formula; space group; system; theory; remark; result; measured
AlGaPAs; No. 160; (2,2) superlattice; DFT (PBEsol); doubtful; "mean high-frequency relative permittivity 10.14; direction-averaged n(0) 3.185"; -
NiPd; No. 187; (3,3) superlattice; DFT (PBE); -; "crystal density 10.26 g/cm3; mean nearest-neighbour distance 2.550 angstrom; lattice constant a 2.688 angstrom; unit-cell parameter c 12.81 angstrom; average bond length from Ni to its 12 closest atoms 2.599 angstrom; average bond length from Pd to its 12 closest atoms 2.731 angstrom"; -
InGaSb2; No. 156; (1,1) superlattice; PET-OMat-S (machine-learned potential); -; formation energy -0.1 eV per atom; -
rock-salt BaSe; -; -; DFT (PBEsol); -; effective mass of electrons 0.38 m0; -
Ni2BC; No. 51; (1,1) superlattice; DFT (PBEsol); -; computed bandgap energy 0.0 eV; -
InGaSSe; -; freestanding sheet, bilayer, one layer rotated by 180°, Se directly above S; HSE06@PBE; -; computed bandgap energy 2.0 eV; -
GaSe; -; sheet; PET-OMAD-S+D3(BJ) (machine-learned potential); -; formation energy -0.4 eV per atom; -
Hf4CN; No. 65; (1,1) superlattice; MACE-MPA-0 (machine-learned potential); -; atomic volume 16 A^3/atom; -
Ti2TaNbSi2Ge2; No. 25; (1,1) superlattice; PET-OMat-S (machine-learned potential); -; "Voigt–Reuss–Hill shear modulus 43.33 GPa; Young's modulus (Voigt–Reuss–Hill average) 118.1 GPa"; -
WS2; -; sheet, two layers, turned 180°, S over S; rev-vdW-DF2; -; E_vac − E_CBM 4.1 eV; -
TiS; No. 63; -; DFT (PBE); doubtful: the average over energy may be far from the value at the Fermi level itself, and can even change the other way; DOS within ~0.4 eV of E_F 0.566 states/eV per atom; -
ScGaO3; No. 161; -; DFT (PBEsol); -; atomic volume 11 A^3/atom; -
SnS2; -; freestanding sheet, bilayer, 0° twist, S over deeper-lying S; PBE+D3(BJ); -; bilayer E_bind per unit area 0.309 J/m2; -
BInP2; No. 115; -; DFT (PBE); -; "Voigt–Reuss–Hill shear modulus 55.15 GPa; Young's modulus (Voigt–Reuss–Hill average) 138.1 GPa; C11 169.8 GPa; C12 32.19 GPa; C13 61.76 GPa; C33 192.2 GPa"; -
BiSbTe3; -; sheet, two layers, parallel, Te over Te; PBE+D3; doubtful; ionization potential (IP) 5.0 eV; -
PdBr2; No. 15; -; PBE+rVV10L; doubtful: it includes the strain energy of another functional's geometry; formation energy -0.5 eV per atom; PdBr2 (P21/c): formation enthalpy -104.2 kJ/mol, or -0.36 eV/atom (298 K)
Ag2Cu2NiPdSn2; No. 6; (3,3) superlattice; PET-OMat-S (machine-learned potential); -; formation energy -0.1 eV per atom; -
Ga4P2AsSb; I-4; -; DFT (PBEsol); -; formation energy -0.3 eV per atom; -
CsSnP; No. 186; -; LAK; -; formation energy -0.4 eV per atom; -
CdB; No. 194; -; DFT (PBE); doubtful: it includes the strain energy of another functional's geometry; formation energy 0.5 eV per atom; -
Lu2PBi; No. 166; -; rSCAN; -; DOS within ~0.4 eV of E_F 0.273 states/eV per atom; -
NiPdGe2; No. 31; (2,2) superlattice; vdW-DF-cx; -; formation energy -0.4 eV per atom; -
CaH2; No. 225; -; PBE+D3(BJ); -; "longitudinal sound speed in the polycrystalline material 7.103 km s⁻¹; shear sound speed (polycrystalline) 4.306 km s⁻¹; Debye temperature derived from elastic moduli 605.6 K"; -
FeSeS; No. 18; (2,2) superlattice; DFT (PBEsol); doubtful; "mean high-frequency relative permittivity 23.90; direction-averaged n(0) 4.888"; -